Simulation summary

## amorphous SiO2 with 4.1 OH per 100 Å² of surface, MoF6 adsorbed on a full inhibitor layer of trimethoxy(propyl)silane (bound by Si(nPr)(OMe)3 + H* → SiC5H13O2* + CH4O; 2.8 per nm²), less one molecule per cell,, 1.45 nm² cell, gas at 10 Pa
transition-state theory on HSE06-D3(BJ)//r2SCAN+rVV10 results
remark: not checked against measurements; one patch of a glass that a learned potential made; the slab has a lower form; with estimated vibrations
log10 of the equilibrium fractional coverage by the intact molecule, ignoring reactions (400 °C): -8.3